Simulation summary

At the r2SCAN level, an O atom (bonded to 1 In, 1 Ga and 2 Zn; 3.33 Å from the defect) at interstitial H (charge -1; as H on metal; nearest metals Zn at 1.6 Å, Zn at 1.7 Å, In at 3.2 Å, In at 3.4 Å and Zn at 3.4 Å) in low-density a-InGaZnO4 (ρ = 5.53 g/cm³) (remark: not checked against measurements; a learned potential made the glass; usually not the lowest form at this charge; without the cell's charged background, about 0.2 eV higher per unit of positive charge; with the core hole its sign may differ) shows an initial-state contribution to the O 1s binding energy shift from the average over O atoms in the defect-free film of 0.17 eV and an initial-state ΔBE(O 1s) vs. the same atom without the defect of -0.33 eV.